Calculated properties

With optB88-vdW//rev-vdW-DF2, we obtain for the bond scission of adsorbed W(CH3)6 that gives W(CH3)5* and CH3* on Si-terminated WSi2(112) with the tetragonal crystal structure (remark: the same calculation in rev-vdW-DF2 missed its lab check) an activation barrier from the adsorbed reactant of 0.17 eV and an energy of the transition state relative to the gas-phase reactant of -0.56 eV.
Calculations on the reaction HfCpCl3 → Hf(C5H5)Cl2* + Cl* (HfCpCl3 = trichloro(cyclopentadienyl)hafnium) at a full inhibitor layer of acetic acid (bound by AcOH → C2H3O2* + ½ H2; 7.6 per nm²), less one molecule per cell, on bare Ru(0001) (1.57 nm² cell) with rev-vdW-DF2//r²SCAN+rVV10 (remark: not checked against measurements; from a constrained structure, not a true saddle; the inhibitors move aside, over an unknown barrier) yield a transition-state energy (relative to the separated reactants) of 2.79 eV, an activation barrier (from the adsorbed state) of 3.12 eV and a shift of the transition-state energy by the inhibitor (inhibited less uninhibited surface, each at its best site) of 5.17 eV.
With r²SCAN+rVV10, we obtain for the band of the antisymmetric Mo-O stretch of O bonded to Mo and Zr (2 modes per cell) at the reacting site after the step O-H* + MoO2Cl2 → O-MoO2Cl* + HCl on hydroxylated m-ZrO2(-111) surface at a bridging OH coverage of 4.5 nm⁻² (computational cell 1.3 nm² in area) (remark: such values missed their lab check in r2SCAN+rVV10; the product may have lower forms) a harmonic wavenumber of the band's lowest mode of 818 cm-1, a harmonic wavenumber of the band's highest mode of 833 cm-1, a harmonic wavenumber (as seen by a field normal to the surface) of 832 cm-1 and a harmonic wavenumber (as seen by a field parallel to the surface) of 824 cm-1.
Calculations on the reaction Ti-O + HF → Ti-F + H-O of one molecule with one Ti-O bond in TiO2 in non-crystalline form (attack on Ti bonded to 5 O, cleaving one 1.79 Å bond to O that bridges 2 Ti at 138°, site chosen for low product energy) with r²SCAN on r²SCAN+rVV10 geometries (remark: not checked against measurements; a learned potential made the glass; other bonds change too; the search is unsure in glasses with a metal) yield an energy of the molecule beside the bond before it reacts (relative to the free gas and the empty glass) of -0.17 eV.